DFT results

Formula, Space group, System, Functional, Result, observed
cubic TaC, -, -, DFT (PBE), density of states N(E) averaged over approximately EF ± 0.2 eV 0.307 states/eV per atom; mean Fermi velocity ⟨vF⟩ 9.925 10⁵ m/s; shear modulus (VRH average) 225.4 GPa; aggregate Young's modulus Y (VRH) 550.7 GPa; elastic stiffness constant C11 733.3 GPa; elastic stiffness constant C12 127.3 GPa, "shear modulus 221 GPa, Young's modulus 579 GPa, C11 550 GPa (B1, single crystal, neutron data), C12 150 GPa (B1, single crystal, neutron data)"
orthorhombic MoVC2, "Pmma, no. 51", -, DFT (PBEsol), density of states N(E) averaged over approximately EF ± 0.2 eV 0.619 states/eV per atom, -
tetragonal Ba3Cd2Bi3, "P-4m2, no. 115", -, MS2, density of states N(E) averaged over approximately EF ± 0.2 eV 0.349 states/eV per atom, -
CaAg, Cmcm, -, DFT (r2SCAN), density of states N(E) averaged over approximately EF ± 0.2 eV 0.563 states/eV per atom; mean Fermi velocity ⟨vF⟩ 5.854 10⁵ m/s, -
monoclinic PdPtCo2O4, "C2/m, no. 12", (010) plane strained biaxially by +2%, vdW-DF-cx, density of states N(E) averaged over approximately EF ± 0.2 eV 0.226 states/eV per atom, -
rhombohedral Fe2OSe, "R-3m, no. 166", constrained to the Fe2OS lattice, DFT (PBEsol), density of states N(E) averaged over approximately EF ± 0.2 eV 0.783 states/eV per atom; mean Fermi velocity ⟨vF⟩ 2.373 10⁵ m/s; spin polarisation near the Fermi level -54.71 %; maximum spin magnetic moment on a single atom 2.707 μB, -
hexagonal TaSiC2, "P63mc, no. 186", strained +1.8% in shear between [1-100] and [11-20], DFT (PBEsol), density of states N(E) averaged over approximately EF ± 0.2 eV 0.357 states/eV per atom; strain energy per atom 1.636 meV per atom; shear stress τ 2.388 GPa, -
tetragonal Pt2Si, "I4/mmm, no. 139", -, DFT (PBE), density of states N(E) averaged over approximately EF ± 0.2 eV 0.256 states/eV per atom; mean Fermi velocity ⟨vF⟩ 10.46 10⁵ m/s, -